First-principles data

compound	symmetry	case	method	remark	result
tetradymite-type Bi2Te2Se	R-3m, No. 166	rhenium at the bismuth position (Re_Bi), 1/14 substitution	r²SCAN+rVV10	-	total magnetization of the cell 2 μ_B; largest on-site spin moment 1.458 μ_B
ilmenite-type lithium metaniobate	R-3, No. 148	palladium at the lithium position (Pd_Li), 1/8 substitution	mBEEF	-	total magnetization of the cell 1 μ_B; largest on-site spin moment 0.860 μ_B
Bi2CN17	P1, No. 1	dopants on mutually distant sites	LDA	-	total magnetization of the cell 2 μ_B; largest on-site spin moment 0.305 μ_B
Zr3GeO8	I-42m, No. 121	silver at the zirconium position (Ag_Zr) (8-fold site), 1/6 substitution	MS1	-	total magnetization of the cell 0.999 μ_B; largest on-site spin moment 0.243 μ_B
CsSnFBr2	P-1, No. 2	neutral bromine vacancy (V_Br) (site 1 of 2), supercell size: 30 atoms	r²SCAN+rVV10	-	total magnetization of the cell 1 μ_B; largest on-site spin moment 0.088 μ_B
B4PAsSb2	R3m, No. 160	neutral antimony vacancy (V_Sb) (site 2 of 2), supercell size: 32 atoms	PBEsol	doubtful: the moment doesn't fit the electron count, so bands are partly filled on this k-mesh	total magnetization of the cell 0.625 μ_B; largest on-site spin moment 0.178 μ_B
SnPS3	-	Tl substituting for Sn in a sheet, 25% Tl	vdW-DF	-	total magnetization of the cell 1 μ_B; largest on-site spin moment 0.180 μ_B
BaLaFeBiO6	Cm, No. 8	neutral interstitial hydrogen (H_i), supercell size: 30 atoms	HSEsol	-	total magnetization of the cell 13 μ_B; largest on-site spin moment 4.038 μ_B
SnSiO4	Cmmm, No. 65	neutral interstitial fluorine (F_i), supercell size: 24 atoms	r2SCAN	-	total magnetization of the cell 1 μ_B; largest on-site spin moment 0.666 μ_B
B3P2Sb	P3m1, No. 156	neutral antisite boron on the phosphorus sublattice (B_P) (site 4 of 4), supercell size: 48 atoms	AM05	doubtful: the moment doesn't fit the electron count, so bands are partly filled on this k-mesh	total magnetization of the cell 0.625 μ_B; largest on-site spin moment 0.072 μ_B
Rb2TeBr4I2	I4/m, No. 87	neutral iodine vacancy (V_I), supercell size: 36 atoms	LDA	-	total magnetization of the cell 1 μ_B; largest on-site spin moment 0.510 μ_B
2H-tungsten(IV) telluride	P63/mmc, No. 194	nickel at the tungsten position (Ni_W), 1/8 substitution	r²SCAN+rVV10	doubtful: the moment doesn't fit the electron count, so bands are partly filled on this k-mesh	total magnetization of the cell 1.111 μ_B; largest on-site spin moment 0.454 μ_B
Ga4Te2SeS	-	neutral gallium vacancy (V_Ga) (site 7 of 8) in a sheet, supercell size: 32 atoms	r2SCAN	doubtful	total magnetization of the cell 0.333 μ_B; largest on-site spin moment 0.079 μ_B
hexagonal magnesium boronitride	-	gold at the boron position (Au_B), 1/6 substitution	optB88-vdW	-	total magnetization of the cell 2 μ_B; largest on-site spin moment 0.350 μ_B
KRhO2	R-3m, No. 166	nitrogen at the oxygen position (N_O), 12.5% N doping	LAK	-	total magnetization of the cell 1 μ_B; largest on-site spin moment 0.323 μ_B
orthorhombic lanthanum yttriate	Pnma, No. 62	tantalum at the yttrium position (Ta_Y), 1/8 substitution	PBEsol	-	total magnetization of the cell 2 μ_B; largest on-site spin moment 0.627 μ_B
Li3IrO4	P-1, No. 2	sodium at the lithium position (Na_Li) (site 1 of 2), 1/18 substitution	r²SCAN+D3(BJ)-ATM	-	total magnetization of the cell 0.000 μ_B; largest on-site spin moment 0.913 μ_B
TlCdCrCl6	P312, No. 149	neutral chlorine self-interstitial (Cl_i), supercell size: 27 atoms	PBEsol	-	total magnetization of the cell 8 μ_B; largest on-site spin moment 2.477 μ_B
Hf4FeIr3	I4/mmm, No. 139	neutral iridium vacancy (V_Ir) (8-fold site), supercell size: 32 atoms	r2SCAN	doubtful	total magnetization of the cell 5.02 μ_B
CsMnTe2	P-1, No. 2	neutral tellurium vacancy (V_Te) (8-fold site), supercell size: 32 atoms	PBEsol	doubtful: the moment doesn't fit the electron count, so bands are partly filled on this k-mesh	total magnetization of the cell 1.533 μ_B; largest on-site spin moment 3.828 μ_B
Cs2TaOCl5	I4mm, No. 107	neutral cesium vacancy (V_Cs), supercell size: 36 atoms	PBEsol	-	total magnetization of the cell 0.923 μ_B; largest on-site spin moment 0.167 μ_B
tungsten dioxydifluoride (WO2F2)	-	niobium at the tungsten position (Nb_W) in a sheet, 25% Nb doping	PBEsol+SOC	doubtful: the moment doesn't fit the electron count, so bands are partly filled on this k-mesh	total magnetization of the cell 0.569 μ_B; largest on-site spin moment 0.377 μ_B; maximum absolute site-resolved orbital moment m_orb 0.006 μ_B
calcium pyrotantalate (Ca2Ta2O7)	C2/m, No. 12	zirconium at the tantalum position (Zr_Ta), 1/6 substitution	HLE17	-	total magnetization of the cell 0.998 μ_B; largest on-site spin moment 0.431 μ_B
Ag2Ga2S3Te	C2, No. 5	phosphorus at the sulfur position (P_S) (site 1 of 2), 1/12 substitution	LDA	doubtful	total magnetization of the cell 0.313 μ_B; largest on-site spin moment 0.097 μ_B
Ge3Si3N8	Cc, No. 9	neutral nitrogen vacancy (V_N) (site 6 of 8), supercell size: 28 atoms	PBEsol	-	total magnetization of the cell 1 μ_B; largest on-site spin moment 0.085 μ_B
VCrPd14	P4/mmm, No. 123	neutral palladium vacancy (Vac_Pd) (site 4 of 5), supercell size: 32 atoms	r2SCAN	doubtful	total magnetization of the cell 7.341 μ_B
Cs3Na3As2	R-3m, No. 166	cadmium at the sodium position (Cd_Na), 1/12 substitution	r²SCAN+rVV10	doubtful	total magnetization of the cell 0.223 μ_B; largest on-site spin moment 0.005 μ_B
Fe2AlGe	P4/mmm, No. 123	neutral antisite iron on the aluminum sublattice (Fe_Al), supercell size: 32 atoms	PBEsol	doubtful	total magnetization of the cell 3.044 μ_B
RaSrNiWO6	F-43m, No. 216	nitrogen at the oxygen position (N_O), 1/24 substitution	r2SCAN	not the ground state; doubtful: the moment doesn't fit the electron count, so bands are partly filled on this k-mesh	total magnetization of the cell 7.667 μ_B; largest on-site spin moment 1.737 μ_B
strontium metatantalate (SrTa2O6)	Pnma, No. 62	indium at the strontium position (In_Sr), 1/4 substitution	r2SCAN	doubtful: two programs disagree under PBEsol	total magnetization of the cell 1 μ_B; largest on-site spin moment 0.322 μ_B
KZn2BO3Br2	R32	Sb substituting for Zn, 1 in 14	r²SCAN+D3(BJ)-ATM	-	total magnetization of the cell 1 μ_B; largest on-site spin moment 0.202 μ_B
Cs2Pt3S4	Fmmm, No. 69	antimony at the sulfur position (Sb_S), 1/16 substitution	PBEsol	-	total magnetization of the cell 0.999 μ_B; largest on-site spin moment 0.167 μ_B